Simulation summary

Compound  Space group  System  Theory  Remark  Result
vacancy of N in free-standing monolayer ZrNCl (β)  -  -  r²SCAN+rVV10  depends on the cell's size; not checked against measurements  E^f[D^0] with N$_2$(g) as the reservoir 3.48 eV
gaseous SbO(OH)2⁻  -  singlet, anion of: dihydroxooxoantimony  ωB97X-D3(BJ)  -  minimum center–ligand bond length r(Sb–O) 1.842 Å; longest Sb(center)–O(ligand) distance 2.014 Å; O-Sb-O bond angle (min.) 97 degrees; maximum bond angle θ(O-Sb-O) 98 degrees
a-InGaZnO$_4$ (cooling rate 270 K/ps)  -  O atom (bonded to 3 In and 1 Zn; 3.20 Å from the defect) at an O vacancy holding one H (charge -1; as H on metal; the missing O was bonded to 1 In, 1 Ga and 1 Zn; nearest metals Zn at 1.6 Å, In at 2.0 Å, Ga at 2.5 Å, Zn at 3.1 Å and Zn at 3.5 Å)  r2SCAN meta-GGA  not checked against measurements; a learned potential made the glass; it may ionize in a larger cell; metals trap two of the electrons, and in HSE06 such forms are almost never as stable as charge +1; includes a lasting rearrangement of the glass; without the cell's charged background, about 0.2 eV higher per unit of positive charge; with the core hole its sign may differ  O 1s binding energy shift without final-state effects, relative to the O average in the defect-free film -0.21 eV; initial-state contribution to the O 1s binding energy shift, referenced to the same atom with no defect present -0.09 eV
amorphous InGaZnO_x (In/Ga/Zn molar ratio 2/1/1)  -  In atom (neighbours O at 2.06, 2.15, 2.20, 2.22 and 2.52 Å; nearest metal Ga at 3.04 Å; 1.91 Å from the defect) with the most spin in its sphere at an O vacancy (charge +1; the missing O was bonded to 3 In and 1 Ga; nearest metals In at 1.9 Å, Ga at 2.2 Å, In at 2.7 Å, In at 3.4 Å and In at 3.6 Å)  LAK on r²SCAN geometries  not checked against measurements; a learned potential made the glass; the isotropic part lacks core polarization; this form is never the stable one in HSE06  isotropic part of the ¹¹⁵In hyperfine tensor 1912 MHz; weakest principal hyperfine coupling to the indium-115 nucleus 1842 MHz; A$_{mid}$(¹¹⁵In) (hyperfine principal value of intermediate magnitude) 1847 MHz; principal ¹¹⁵In hyperfine coupling constant of greatest magnitude 2047 MHz
nickel disilicide  Fm-3m, no. 225  oxygen displaced off-center from the silicon lattice site  LAK + defect scattering theory  not checked against measurements; the real crystal may never be dilute in its defects  residual resistivity per atomic percent in the dilute limit 29.8 μΩ cm per at.%
Sr$_3$Ir$_4$Sn$_4$  I-43m, no. 217  r2SCAN-optimized geometry  r²SCAN + SOC + Boltzmann transport with a constant relaxation time  the same calculation in r2SCAN missed its lab check on Hall coefficients for a constant mean free path; the mean Hall coefficient's sign depends on the scattering that is assumed  normal Hall coefficient at 295 K (low field, negative for n-type conduction) -9.23 ×10⁻¹⁰ m³/C
diamond cubic elemental silicon  -  nearest-neighbor N$_{\mathrm{Si}}$–Ge$_{\mathrm{Si}}$ pair, minimum-energy configuration at every charge state  r2SCAN meta-GGA  -  relaxation volume in charge state 0 -17.2 Å3; slope of the defect formation energy versus biaxial strain in the (001) plane (tensile positive) for charge state 0 132 meV/%; strain derivative of the defect formation energy for uniaxial stress along [110] (tensile strain positive), charge state 0, minimum over defect orientations 6 meV/%; strain sensitivity of the defect formation energy under [110] uniaxial tensile stress, signed maximum over orientations (q = 0) 118 meV/%
CH$_2$CHCHCCCH$_2$ adsorbate on the Al/Ir-terminated IrAl(110) facet  -  -  RPBE//rev-vdW-DF2  the same calculation in rev-vdW-DF2 missed its lab check on binding energies  Gibbs free energy change on adsorption (harmonic) at 200 °C and 10 Pa -0.21 eV; Gibbs free energy change on adsorption (harmonic) at 300 °C and 10 Pa 0.12 eV; Gibbs free energy change on adsorption (harmonic) at 400 °C and 10 Pa 0.45 eV
bare tungsten(110)  -  reaction pyridine → C5H4N* + H* (by C-H scission), 1.13 nm² periodic slab model  rev-vdW-DF2//r²SCAN+rVV10  not checked against measurements  reaction energy to the adsorbed products, relative to the separated reactants -3.11 eV
Cu$_2$O(100) surface bearing 5.6 bridging OH groups per nm², representing the native oxide of copper  -  reaction [C2H5O]* + Ru(tmm)(CO)3 → [C2H5O]Ru(tmm)(CO)2* + CO (Ru(tmm)(CO)3 = tricarbonyl(trimethylenemethane)ruthenium) at a full inhibitor layer of ethanol (bound by EtOH + OH* → C2H5O* + H2O; 5.6 per nm²), less one molecule per cell,, at a gas pressure of 10 Pa, in a 1.43 nm² simulation cell  transition-state theory on optB88-vdW//r²SCAN+rVV10  not checked against measurements; a higher saddle may lie on the way; a surface atom is drawn up, over an unknown barrier; an unconfirmed saddle; with estimated vibrations  lg(r$_{net}$ / s⁻¹) per site, competing pathways excluded, T = 150 °C -30.2; lg(r$_{net}$ / s⁻¹) per site, competing pathways excluded, T = 250 °C -24.1; lg(r$_{net}$ / s⁻¹) per site, competing pathways excluded, T = 350 °C -19.9
*SiF$_2$CH$_3$ → *CH$_3$ + *SiF$_2$ on the Si-terminated (111) facet of C54-TiSi$_2$  -  -  optB88-vdW//rev-vdW-DF2  the same calculation in rev-vdW-DF2 missed its lab check  E$_{TS}$ − E$_{IS}$, with the adsorbed reactant as initial state 0.81 eV
H interstitial in amorphous Ga-Zn-O (Ga:Zn = 5:1)  -  Fermi level at the conduction band edge, relative to ½H$_2$  HSE06 hybrid DFT  a learned potential made the glass; not checked against measurements  σ$_{Ef}$ at the most stable site, over samples, q = +1 0.27 eV; σ(E$_f$) across samples (lowest-energy site, q = -1, only the hydride for q = -1) 0.16 eV
wurtzite-type AlN with scandium substituted on 27.1% of the cation sites  -  (0001) film, +1% epitaxial strain, one Al$_{35}$Sc$_{13}$N$_{48}$ SQS supercell  r2SCAN meta-GGA  the same calculation in r2SCAN+rVV10 missed its lab check  basal-plane high-frequency permittivity ε$_∞$,11, 3 ∥ c 4.84; ε$_∞$ parallel to c 5.06
gaseous HfCl4(NHMe2)⁺  -  doublet, in loosely held pieces, cation of: tetrachloro(dimethylamine)hafnium  ωB97X-D3(BJ)  -  shortest hafnium–chlorine distance 2.292 Å; R_Hf–N 4.233 Å
gaseous GeF2(OH)2⁺  -  doublet, cation of: difluorodihydroxygermane  ωB97X-D3(BJ)  -  O–Ge–O valence angle 93 degrees
the aqueous cleavage of the Si-O bond of Si(OSiH3)F2-OSiH3 (a cluster model of SiO2) by HF  -  4 further explicit waters, etchant at 1 mol/L, an alternative to the lowest path found, associative path  LC-ωPBE-D3(BJ)/SMD//B3LYP-D4  this method missed its lab check  Gibbs energy of activation at 25 °C taken as the largest increase from the reactants or any preceding minimum 54.0 kJ mol⁻¹
amorphous InGaZnO_x (In/Ga/Zn molar ratio 5/1/3)  -  O atom (of a hydroxyl; neighbours In at 2.09 Å (which has 6 O), In at 2.15 Å (6 O); H at 1.002 Å; 1.0 Å from the defect) at interstitial H (charge +1; as a hydroxyl; nearest metals In at 2.5 Å, In at 2.5 Å, In at 3.0 Å, In at 3.0 Å and In at 3.0 Å)  r2SCAN meta-GGA  not checked against measurements; a learned potential made the glass; without the cell's charged background, about 0.2 eV higher per unit of positive charge; with the core hole its sign may differ  O 1s binding energy shift without final-state effects, relative to the O average in the defect-free film 0.16 eV; initial-state contribution to the O 1s binding energy shift, referenced to the same atom with no defect present 0.38 eV
layer of F adatoms on the Si-terminated (10-12) surface of TaSi$_2$  -  periodic surface cell of 1.53 square nanometres  rev-vdW-DF2  the surface itself rearranges; lies above a mixture of thinner and denser layers in rev-vdW-DF2  work function Φ at 7.9 nm⁻² 5.86 eV; Δq$_{Bader}$ per adsorbate (mean, negative for electron gain) at 7.9 nm⁻² -0.85 e
gas-phase silylation Ir(MeCp)(chd) + SiH4 → Ir(SiH3)(chd) + MeCpH  -  MeCpH: 1-methylcyclopentadiene, chd: 1,3-cyclohexadiene  transition-state theory with Eckart tunneling on PW6B95-D3(BJ)//ωB97X-D3(BJ)  not checked against measurements; in ωB97M-V at 300 °C it's limited by the products' separation, so only an upper bound; part of the path wasn't followed, so the barrier may be higher  log10 k$_{HPL}$ at 100 °C (k in cm³/molecule/s) -35.4; log10 k$_{HPL}$ at 200 °C (k in cm³/molecule/s) -29.2; log10 k$_{HPL}$ at 300 °C (k in cm³/molecule/s) -25.2; log10 k$_{HPL}$ at 400 °C (k in cm³/molecule/s) -22.7
CsCl-type NiAl Σ3 (111)[1-10] symmetric tilt boundary with Si replacing Al  -  solute coverage 1.76 atoms/nm²  r2SCAN meta-GGA  not checked against measurements  energy of segregation from the same kind of site in bulk NiAl to the most stable site (negative if bound) -0.17 eV
orthorhombic tritantalum pentanitride  -  Cr$_{\mathrm{Ta}}$ center, 8f site, 6-fold N coordination, ⟨d⟩ = 2.09 Å  DD-RSH-CAM  a charge may not be stable; this method missed its lab check on levels  full width at half maximum of the emission band at 300 K for electron capture at charge -1 0.61 eV
the second intermediate in the aqueous cleavage of the Si-Si bond of Si(OSiH3)(SiH3)(OH)-SiH3 (a cluster model of silicon with oxygen) by HF2⁻  -  3 further explicit waters, etchant at 1 mol/L, associative path; at this point: with the bond broken and a new group on the center  B3LYP-D4/C-PCM  -  Si–Si distance to the leaving group 4.161 Å; Si–F bond distance (new bond) 1.630 Å; angle subtended at the central atom by the added group and the leaving group 180 degrees
O vacancy with added N near the interface of orthorhombic Hf0.5Zr0.5O2(100) on amorphous SiO2  -  0.3 Å deep in the o-phase Hf$_{0.5}$Zr$_{0.5}$O$_2$, relative to interface 1  r2SCAN meta-GGA  one site in one model; a metastable level in HSE06; the same calculation in HSE06 missed its lab check  ε(0/-1) above the valence band of orthorhombic-phase Hf$_{0.5}$Zr$_{0.5}$O$_2$ 1.40 eV
capture of a free electron by vapor-phase Ru(CO)(PH$_3$) with dissociation to Ru(PH$_3$)⁻ + CO  -  -  CCSD(T)//ωB97X-D3(BJ)  not checked against measurements; a ground state's spin is unsure  thermodynamic threshold (T = 0 K) 1.32 eV
amorphous In-Ga-Zn oxide (In:Ga:Zn = 10:1:1)  -  O atom (bonded to 4 In; 2.54 Å from the defect) at an O vacancy (charge +2; the missing O was bonded to 3 In and 1 Zn; nearest metals Zn at 2.1 Å, In at 2.2 Å, In at 2.3 Å, In at 2.3 Å and Ga at 3.4 Å)  LAK on r²SCAN geometries  such values missed their lab check; a learned potential made the glass  ¹⁷O QCC (C_Q) 3.16 MHz
LuNiC$_2$  Amm2, no. 38  -  RPBE  not checked against measurements; the lattice has imaginary phonons at 295 K in one or more functionals  ρ₀λ product along a (constant mean free path approximation) 10.3 ×10⁻¹⁶ Ω m²; b-axis ρ₀λ figure of merit in the constant-mean-free-path approximation 34.4 ×10⁻¹⁶ Ω m²; ρλ along the c axis at constant λ 62.3 ×10⁻¹⁶ Ω m²; (ρ₀λ)_avg, average over transport directions, constant mean free path 21.1 ×10⁻¹⁶ Ω m²
a-SiO$_2$ with an OH site density of 4.1 sites/nm²  -  reaction O-H* + Mo(NtBu)2(NMe2)2 → O-Mo(NtBu)2(NMe2)* + HNMe2 (Mo(NtBu)2(NMe2)2 = bis(tert-butylimido)bis(dimethylamido)molybdenum) at a full inhibitor layer of acetic acid (bound by AcOH + OH* → C2H3O2* + H2O; 3.4 per nm²), 1.45 nm² periodic slab model  r²SCAN+rVV10  an unconfirmed saddle; one patch of a glass that a learned potential made; the slab has a lower form  r‡(H–N) for the reacting atoms 1.46 Å; r‡(Mo–O) for the reacting atoms 4.00 Å; r‡(O–H) for the reacting atoms 1.12 Å; r‡(Mo–N) for the reacting atoms 2.13 Å
polar Pca2₁ ZrO$_2$ with cation-site fractions of 6.25% Lu and 6.25% Ta  -  cell and ions relaxed to zero stress, single Zr$_{28}$Lu$_2$Ta$_2$O$_{64}$ SQS cell, single-domain state, 1 along the long axis, 3 along P measured from the fluorite phase  DFT (PBEsol)  not checked against measurements  piezoelectric charge constant d33 -2.4 pm/V; piezoelectric charge constant d31 -2.7 pm/V; piezoelectric charge constant d32 -2.8 pm/V; piezoelectric charge constant d15 -3.0 pm/V; piezoelectric charge constant d24 9.8 pm/V; d33,f (clamped film, along c) -4.23 pm/V
initially bare monoclinic HfO2(-111), after replacing 5.3 O per nm² by 2 F each  -  1.31 nm² cell  r²SCAN+rVV10  -  n$_{bb}$,broken per simulation cell 0.0
tetragonal HfO$_2$ (P42/nmc) whose cation sites are 6.25% La and 6.25% Gd and whose O sites are 3.12% vacant for charge compensation  -  unstressed, disorder represented by a single Hf$_{28}$La$_2$Gd$_2$O$_{62}$ quasirandom cell  r²SCAN+rVV10  the tetragonal cell is distorted, and is tetragonal only on average  effective coordination of O atoms 3.4; average bond length l$_{av}$ of O 2.153 Å
reaction W((CH3)3CN)2(N(CH3)2)* → W((CH3)3CN)(N(CH3)2)* + (CH3)3CN* on Si-terminated tetragonal WSi2(112)  -  -  r²SCAN+rVV10//rev-vdW-DF2  this method puts whole depositions too far uphill  reaction energy for separately adsorbed reactants and products -0.64 eV
a-Si:H with C_H = 10 at.% (simulation cell: H$_{12}$Si$_{108}$)  -  reaction Si-H + HF → Si-F + H2 of one molecule with one Si-H bond, at one representative 1.5 Å bond, attacked Si with bond lengths Si–H 1.50 Å and Si–Si 2.30, 2.30 and 2.36 Å, leaving H bonded to 1 Si  transition-state theory on r²SCAN+rVV10  not checked against measurements; a learned potential made the glass; some cells of the glass have a lower form; no tunnelling or back reaction  lg r at 400 °C (reaction frequency r per bond in s⁻¹, gas uptake equilibrated at 1 bar) -2.5; lg r at 900 °C (reaction frequency r per bond in s⁻¹, gas uptake equilibrated at 1 bar) 1.3